DFT results

Q: What does DFT (PBEsol) give for Sc_Al× in Y₂ScAlN₄ in I-4, No. 82 (40-atom cell, from the pure elements)?
A: The formation energy is -1.04 eV.

Q: What does r2SCAN meta-GGA give for the (010) surface of KLi2As in Pmmn (9.9 Å film)?
A: The electron affinity is 1.77 eV.

Task: estimate the MVS result for the (010) surface of Ca2PtAu in Amm2 (3.9 Å film).
Answer: work function 2.60 eV

Task: estimate the HSE06 hybrid DFT result for Zr substituting for Sn in chalcopyrite ZnSnP2 in I-42d (1 in 8) (remark: doubtful: it includes the strain energy of another functional's geometry).
Answer: substitution energy -0.93 eV

Task: estimate the r2SCAN meta-GGA result for the (11-20) surface of IrRh2Pt in R-3m (6.8 Å film).
Answer: density of states within about 0.2 eV of the Fermi level 1.474 states/eV per atom

Task: estimate the HSE06 hybrid DFT result for the (001) face of FeCo₄Ni₈ in C2/m, No. 12 (10.1 Å film).
Answer: work function 4.02 eV

Task: estimate the WC result for the (100) face of InGa₃Al₂P₆ in C2, No. 5 (17.6 Å film).
Answer: electron affinity 4.36 eV

Task: estimate the r2SCAN meta-GGA result for La_Y× (site 1 of 2) in La₂Y₃ScTe₆ in P-1, No. 2 (36-atom cell).
Answer: mean outward shift of the defect site's first shell of neighbours 0.102 Å and largest shift of a host atom 0.118 Å

Q: What does PBEsol+U+SOC give for Mo_Os in GdOs₂Si₂ in I4/mmm, No. 139 (1 in 10)?
A: The density of states within about 0.4 eV of the Fermi level is 0.609 states/eV per atom, the net spin moment of the cell is 35.53 μB, the largest spin moment on one atom is 6.871 μB and the largest orbital moment on one atom, in size is 0.005 μB.

Q: What does r2SCAN meta-GGA give for Hf substituting for Ca in CaLaN4 in C2 (1 in 4)?
A: The lattice constant a is 6.444 Å, the lattice constant b is 4.204 Å, the lattice constant c is 6.296 Å, the mean distance from the doped site to its 10 nearest neighbours is 2.616 Å and the change in volume per atom is -0.474 %.

Task: estimate the WC result for the (10-10) surface of CoPd in P-3m1 (4.6 Å film).
Answer: density of states within about 0.2 eV of the Fermi level 1.418 states/eV per atom, spin polarisation near the Fermi level -51.70 % and largest spin moment on one atom 1.944 μB

Q: What does DFT (PBEsol) give for CrAl in Pnma, No. 62 (remark: doubtful)?
A: The largest spin moment on one atom is 0.413 μB.

Q: What does SOGGA give for Hf4Bi2SbP in P-3m1?
A: The density of states within about 0.4 eV of the Fermi level is 0.317 states/eV per atom.

Task: estimate the DFT (PBEsol) result for P substituting for O (4-fold site) in La4Ti3O12 in R-3 (1 in 24).
Answer: substitution energy 6.67 eV

Task: estimate the vdW-DF3-opt2 result for La substituting for Zr in ZrS in P4/nmm (1 in 16) (remark: doubtful: it includes the strain energy of another functional's geometry).
Answer: substitution energy -0.41 eV

Task: estimate the HSE06 hybrid DFT result for the (11-20) surface of SrIr2CuGa4 in R-3m (8.5 Å film).
Answer: calculated band gap 0.00 eV